Simulation summary

* TiSi2 (Cmcm), Cd on Ti's site, rich limits set by the pure elements or spontaneous vacancies, ignoring other compounds: RPBE on r2SCAN geometries (remark: not checked against measurements) solution energy of Cd under Ti-rich conditions, relative to bulk Cd 4.80 eV, solution energy of Cd under Si-rich conditions, relative to bulk Cd 3.43 eV
* 4H-SiC/SiO$_2$ heterostructure formed on the polar faces (model no. 4), C atom (bonded to 1 C at 1.61 Å and 3 Si at 1.89 to 1.94 Å; 1.3 Å from the defect's centre; 1.2 Å into the 4H-SiC from the interface at the Si face (0001) of 4H-SiC) at a regular C-C bond with added 2 H (charge 0; 0.6 Å into the 4H-SiC from the interface at the Si face (0001) of 4H-SiC) in a stack: r2SCAN ΔSCF on HSE06 geometries (remark: atoms' shifts narrowly missed their lab check; one small model of the interface; the named bond stays whole, and another breaks) C 1s core-level shift relative to the same atom in the defect-free structure -0.01 eV
* TiAl$_3$ (#139), Cl on Al's site near Al on Ti's site, tetragonal D0_22-ordered, space group I4/mmm (No. 139): LAK + defect scattering theory (remark: not checked against measurements) orientationally averaged specific residual resistivity (dilute limit) 40.7 μΩ cm per at.%
* B-Nb$_2$O$_5$, substitutional As on the O site (As$_{\mathrm{O}}$), 2-coordinate 8f site with Nb neighbors at d$_{mean}$ = 1.94 Å, in the growth limit that most favors the defect, μ_As = 0 eV and μ_O = -3.19 eV taking the pure elements as zero: r2SCAN with HSE06 band edges (remark: not checked against measurements) E$_{form}$ at the VBM (q = +2) -2.58 eV
* elementary step MoO$_2$F$_2$* → MoO$_2$F* + F* on CO-covered Mo(110) with 10.7 preadsorbed CO per nm², periodic surface cell of 1.12 square nanometres: optB88-vdW//rev-vdW-DF2 (remark: the same calculation in rev-vdW-DF2 missed its lab check on clean surfaces' barriers; the barrier may be too high, as the path starts above the reactants' lowest state; the layer rearranges into a higher form than its reference, and a lower one may exist; any barrier to entering the layer is left out) transition-state energy relative to the gas-phase reactant -0.86 eV
* zinc blende InP (#216), substitutional S on the P site neighboring an In vacancy (S$_{\mathrm{P}}$–V$_{\mathrm{In}}$), lowest-energy structure taken separately for each charge: r2SCAN (remark: the spin is unsure) relaxation volume in charge state 0 -13.1 Å^3, lowest (most negative or least positive) strain derivative of the formation energy among defect orientations, (001) biaxial tension, q = 0 51 meV/%, (dE_f/dε_∥)_max over orientations, (001) biaxial strain, tension positive, q = 0 51 meV/%, strain derivative of the defect formation energy for uniaxial stress along [110] (tensile strain positive), charge state 0, minimum over defect orientations 2 meV/%, dE_f/dε for uniaxial stress ∥ [110] (ε > 0 in tension, q = 0, max. over orientations) 48 meV/%
* 4H-SiC (P63mc), F on C's site next to Ge on Si's site, 4H polytype, charge +3, on the C site with 4 Si at 1.88 to 1.90 Å and the Si site with 4 C at 1.89 to 1.90 Å, atom: Ge with 3 C at 1.89 Å and 1 F at 2.36 Å, part of the defect: r2SCAN ΔSCF (remark: such values missed their lab check) Ge 2p core-level binding energy shift relative to substitutional Ge on the Si site in charge state 0 2.04 eV, Ge 2p initial-state CLS vs. Ge_Si (q = 0) 2.13 eV, core-hole screening contribution to the Ge 2p binding-energy shift with respect to substitutional Ge_Si with charge 0 -0.09 eV
* Be-substituted 4H-SiC (P63mc, dopant concentration 7.6×10²⁰ cm⁻³, 1.56% of C positions), neutral impurity under periodic boundary conditions, cubic-like (k) site surrounded by 4 Si, site-symmetry group 3m, cell held at the undoped r2SCAN lattice, without spin-orbit coupling: HSE06 on r2SCAN geometries (remark: not checked against measurements; another form is close in energy, and other methods may prefer it; the valence band edge is ill-defined) theoretical mean energy of the lowest minority-spin Be p level in the gap (above the valence band edge) 0.82 eV, theoretical bottom of the lowest minority-spin Be p level in the gap (above the valence band edge) 0.79 eV, theoretical top of the lowest minority-spin Be p level in the gap (above the valence band edge) 0.83 eV, filling of the lowest minority-spin Be p level in the gap 100 %, share on Be of the lowest minority-spin Be p level in the gap 28 %